SnGe2C3Si2 (P1), (001) in-plane biaxial strain of +2.4%, no out-of-plane cell relaxation; r2SCAN; ΔE vs. the undeformed cell 16.20 meV per atom; average in-plane normal stress (+ tensile, − compressive) 7.303 GPa
VMo8 (I4/mmm), (001) in-plane biaxial strain of +2.4%, no out-of-plane cell relaxation; PET-OMat-S (machine-learned potential); ΔE vs. the undeformed cell 30.16 meV per atom; average in-plane normal stress (+ tensile, − compressive) 12.29 GPa
CdZn4Se4Te (R3m), ε_biax = -1% in the (0001) plane; BEEF-vdW; ΔE vs. the undeformed cell 1.801 meV per atom; average in-plane normal stress (+ tensile, − compressive) -0.940 GPa
Sr2Ca4SeTe5 (C2/m), -1% [010] uniaxial strain; PET-OMat-S (machine-learned potential); ΔE vs. the undeformed cell 0.526 meV per atom; uniaxial tensile stress (negative in compression) -0.519 GPa
Ir2InB (Cmcm), +1% strain along [010], no Poisson relaxation; PBEsol; ΔE vs. the undeformed cell 1.449 meV per atom; uniaxial tensile stress (negative in compression) 3.491 GPa
Cd2Hg3S2Se3 (Cm), ε_biax = -3.6% in the (100) plane; PBEsol; ΔE vs. the undeformed cell 16.19 meV per atom; average in-plane normal stress (+ tensile, − compressive) -2.536 GPa
V3Co (Pm-3n), -2% [001] uniaxial strain; PET-OMAD-S (machine-learned potential); ΔE vs. the undeformed cell 4.640 meV per atom; uniaxial tensile stress (negative in compression) -6.305 GPa
Na2H11PO8 (Pmn21), +1.5% [100] uniaxial strain; r2SCAN+D3(BJ); ΔE vs. the undeformed cell 0.278 meV per atom; uniaxial tensile stress (negative in compression) 0.648 GPa
Rb2Al2PbSn (P4mm), +4.5% shear strain between [110] and [001]; PBEsol; ΔE vs. the undeformed cell 1.894 meV per atom; stress in shear 0.415 GPa
Y2BiO2 (I4/mmm), +3.6% uniaxial strain along [100], other dimensions held; r2SCAN (remark: doubtful); ΔE vs. the undeformed cell 9.932 meV per atom
wurtzite InP, (10-10) in-plane biaxial strain of -2.4%, no out-of-plane cell relaxation; r2SCAN; ΔE vs. the undeformed cell 15.78 meV per atom; average in-plane normal stress (+ tensile, − compressive) -4.286 GPa
Pt4SiGe3 (Pm), (100) in-plane biaxial strain of +2%, no out-of-plane cell relaxation; MACE-MPA-0 (machine-learned potential); ΔE vs. the undeformed cell 11.60 meV per atom; average in-plane normal stress (+ tensile, − compressive) 5.286 GPa
In2AsP (P4/mmm), applied [001]–[110] shear of +2.25%; PBEsol (remark: doubtful: the k-mesh, or the interpolation on it, may be too coarse); ΔE vs. the undeformed cell 0.512 meV per atom; stress in shear 0.434 GPa
Li5HCl4 (I4/mmm), -1% [110] uniaxial strain; PBEsol; ΔE vs. the undeformed cell 0.324 meV per atom; uniaxial tensile stress (negative in compression) -0.574 GPa
InGaP2 (P3m1), (0001) in-plane biaxial strain of +3%, no out-of-plane cell relaxation; GFN1-xTB (tight binding); ΔE vs. the undeformed cell 20.14 meV per atom; average in-plane normal stress (+ tensile, − compressive) 4.165 GPa
HfTiSi4 (F222), (001) in-plane biaxial strain of +2.4%, no out-of-plane cell relaxation; PBEsol (remark: doubtful); ΔE vs. the undeformed cell 17.37 meV per atom
Ba4SnGe3O12 (P1), ε_biax = -1% in the (001) plane; r2SCAN; ΔE vs. the undeformed cell 1.428 meV per atom; average in-plane normal stress (+ tensile, − compressive) -1.093 GPa
MgLaNi4 (F-43m), ε_biax = -3% in the (001) plane; PET-OMAD-S (machine-learned potential); ΔE vs. the undeformed cell 13.46 meV per atom; average in-plane normal stress (+ tensile, − compressive) -5.238 GPa
Zn7HgSe7Te (P3m1), +1% [0001] uniaxial strain; PBEsol; ΔE vs. the undeformed cell 0.667 meV per atom; uniaxial tensile stress (negative in compression) 0.967 GPa
Au3Cd (I4/mmm), +2% strain along [110], no Poisson relaxation; PET-OMat-S (machine-learned potential); ΔE vs. the undeformed cell 2.937 meV per atom; uniaxial tensile stress (negative in compression) 2.406 GPa
FeNi3S4 (P-43m), ε_biax = +3% in the (001) plane; PBEsol; ΔE vs. the undeformed cell 9.999 meV per atom; average in-plane normal stress (+ tensile, − compressive) 3.460 GPa
Cd2Hg2ZnSe5 (I-4m2), -2% [001] uniaxial strain; PBEsol; ΔE vs. the undeformed cell 0.937 meV per atom; uniaxial tensile stress (negative in compression) -0.514 GPa
ZnTe (P63mc), ε_biax = +2% in the (0001) plane; r2SCAN; ΔE vs. the undeformed cell 6.862 meV per atom; average in-plane normal stress (+ tensile, − compressive) 1.951 GPa
CaSiF6 (R-3), +2% uniaxial strain along [0001]; SevenNet-l3i5+D3(BJ) (machine-learned potential) (remark: doubtful: this method may have relaxed the cell to another structure than the given one); ΔE vs. the undeformed cell 10.60 meV per atom; uniaxial tensile stress (negative in compression) 1.024 GPa